Computed values

KLiPO3F·H2O (#14), n-type carriers
functional: r2SCAN+SOC
Seebeck coefficient at 600 K (doping 1e+18 per cm³): -506 μV/K
Seebeck coefficient at 600 K (doping 1e+19 per cm³): -310 μV/K
Seebeck coefficient at 600 K (doping 1e+20 per cm³): -134 μV/K

Zr3Pd4Bi2Sb2 (I-42m), electrons
functional: r2SCAN+SOC
remark: The undoped crystal's own electrons and holes change the coefficient by 10 μV/K or more up to 10¹⁸ per cm³ at 600 K and up to 10¹⁹ at 900 K, and the second set's often at heavier doping and lower temperature too. Those values hang on the gap, and on giving electrons and holes the same relaxation time. HSE06 gives these bands a gap of 0.58 eV
Seebeck coefficient at 600 K (doping 1e+18 per cm³): -346 μV/K
Seebeck coefficient at 600 K (doping 1e+19 per cm³): -329 μV/K
Seebeck coefficient at 600 K (doping 1e+20 per cm³): -194 μV/K
Seebeck coefficient at 600 K (doping 1e+21 per cm³): -106 μV/K

Cl4K2Mg (#139), positive charge carriers (holes)
functional: r2SCAN+SOC
Seebeck coefficient at 600 K (doping 1e+18 per cm³): 793 μV/K
Seebeck coefficient at 600 K (doping 1e+19 per cm³): 594 μV/K
Seebeck coefficient at 600 K (doping 1e+20 per cm³): 397 μV/K
Seebeck coefficient at 600 K (doping 1e+21 per cm³): 210 μV/K

CuPbY (#186), n-type carriers
functional: HSE06+SOC
Seebeck coefficient at 600 K (doping 1e+18 per cm³): -27 μV/K
Seebeck coefficient at 600 K (doping 1e+19 per cm³): -27 μV/K
Seebeck coefficient at 600 K (doping 1e+20 per cm³): -27 μV/K
Seebeck coefficient at 600 K (doping 1e+21 per cm³): -27 μV/K

CaCl2·6H2O (#150), n-type carriers
functional: r2SCAN+SOC
Seebeck coefficient at 600 K (doping 1e+18 per cm³): -485 μV/K
Seebeck coefficient at 600 K (doping 1e+19 per cm³): -290 μV/K
Seebeck coefficient at 600 K (doping 1e+20 per cm³): -118 μV/K

GaInS2Se2Zn (#1), n-type carriers
functional: HSE06+SOC
Seebeck coefficient at 600 K (doping 1e+18 per cm³): -381 μV/K
Seebeck coefficient at 600 K (doping 1e+19 per cm³): -194 μV/K
Seebeck coefficient at 600 K (doping 1e+20 per cm³): -63 μV/K

AsPdSm (#186), positive charge carriers (holes)
functional: r2SCAN+SOC
remark: The undoped crystal's own electrons and holes change the coefficient by 10 μV/K or more up to 10²⁰ per cm³ at 300 K, up to 10²⁰ at 600 K and up to 10²¹ at 900 K, and the second set's often at heavier doping and lower temperature too. Those values, of which some even have their sign reversed, hang on the overlap, and on giving electrons and holes the same relaxation time. r2SCAN can close a real gap. In the DFT code and without spin-orbit coupling, HSE06 gives these bands no gap
Seebeck coefficient at 600 K (doping 1e+18 per cm³): -12 μV/K
Seebeck coefficient at 600 K (doping 1e+19 per cm³): -12 μV/K
Seebeck coefficient at 600 K (doping 1e+20 per cm³): -6 μV/K
Seebeck coefficient at 600 K (doping 1e+21 per cm³): 30 μV/K

Al2GaSb3 (#9), positive charge carriers (holes)
functional: HSE06+SOC
Seebeck coefficient at 600 K (doping 1e+18 per cm³): 513 μV/K
Seebeck coefficient at 600 K (doping 1e+19 per cm³): 317 μV/K
Seebeck coefficient at 600 K (doping 1e+20 per cm³): 144 μV/K
Seebeck coefficient at 600 K (doping 1e+21 per cm³): 53 μV/K

InPSZn (#160), positive charge carriers (holes)
functional: r2SCAN+SOC
Seebeck coefficient at 600 K (doping 1e+18 per cm³): 599 μV/K
Seebeck coefficient at 600 K (doping 1e+19 per cm³): 403 μV/K
Seebeck coefficient at 600 K (doping 1e+20 per cm³): 221 μV/K
Seebeck coefficient at 600 K (doping 1e+21 per cm³): 73 μV/K

SnSr3Te4 (#123), positive charge carriers (holes)
functional: r2SCAN+SOC
remark: The undoped crystal's own electrons and holes change the coefficient by 10 μV/K or more up to 10¹⁸ per cm³ at 900 K, and the second set's often at heavier doping and lower temperature too. Those values hang on the gap, and on giving electrons and holes the same relaxation time. r2SCAN usually makes a gap too narrow. HSE06 gives these bands a gap of 1.06 eV
Seebeck coefficient at 600 K (doping 1e+18 per cm³): 479 μV/K
Seebeck coefficient at 600 K (doping 1e+19 per cm³): 282 μV/K
Seebeck coefficient at 600 K (doping 1e+20 per cm³): 108 μV/K
Seebeck coefficient at 600 K (doping 1e+21 per cm³): 71 μV/K

HgMg2Se3 (#9), n-type carriers
functional: r2SCAN+SOC
Seebeck coefficient at 600 K (doping 1e+18 per cm³): -372 μV/K
Seebeck coefficient at 600 K (doping 1e+19 per cm³): -186 μV/K
Seebeck coefficient at 600 K (doping 1e+20 per cm³): -60 μV/K

Al2Fe3Si4 (#63), n-type carriers
functional: r2SCAN+SOC
remark: The undoped crystal's own electrons and holes change the coefficient by 10 μV/K or more up to 10²¹ per cm³ at 300 K, up to 10²¹ at 600 K and up to 10²¹ at 900 K, and the second set's often at heavier doping and lower temperature too. Those values, of which some even have their sign reversed, hang on the overlap, and on giving electrons and holes the same relaxation time
Seebeck coefficient at 600 K (doping 1e+18 per cm³): 2 μV/K
Seebeck coefficient at 600 K (doping 1e+19 per cm³): 2 μV/K
Seebeck coefficient at 600 K (doping 1e+20 per cm³): 2 μV/K
Seebeck coefficient at 600 K (doping 1e+21 per cm³): 5 μV/K

Ba3O9Sc4 (#166), n-type carriers
functional: HSE06+SOC
Seebeck coefficient at 600 K (doping 1e+18 per cm³): -753 μV/K
Seebeck coefficient at 600 K (doping 1e+19 per cm³): -555 μV/K
Seebeck coefficient at 600 K (doping 1e+20 per cm³): -356 μV/K
Seebeck coefficient at 600 K (doping 1e+21 per cm³): -160 μV/K

fergusonite NbNdO4, positive charge carriers (holes)
functional: r2SCAN+SOC
Seebeck coefficient at 600 K (doping 1e+18 per cm³): 762 μV/K
Seebeck coefficient at 600 K (doping 1e+19 per cm³): 564 μV/K
Seebeck coefficient at 600 K (doping 1e+20 per cm³): 368 μV/K
Seebeck coefficient at 600 K (doping 1e+21 per cm³): 183 μV/K

N8Si5Sr2 (#31), positive charge carriers (holes)
functional: HSE06+SOC
Seebeck coefficient at 600 K (doping 1e+18 per cm³): 708 μV/K
Seebeck coefficient at 600 K (doping 1e+19 per cm³): 510 μV/K
Seebeck coefficient at 600 K (doping 1e+20 per cm³): 313 μV/K
Seebeck coefficient at 600 K (doping 1e+21 per cm³): 134 μV/K

Tm2CdGe2 (P4/mbm), electrons
functional: hybrid DFT (HSE06)
Seebeck coefficient at 600 K (doping 1e+18 per cm³): 2 μV/K
Seebeck coefficient at 600 K (doping 1e+19 per cm³): 2 μV/K
Seebeck coefficient at 600 K (doping 1e+20 per cm³): 2 μV/K
Seebeck coefficient at 600 K (doping 1e+21 per cm³): 4 μV/K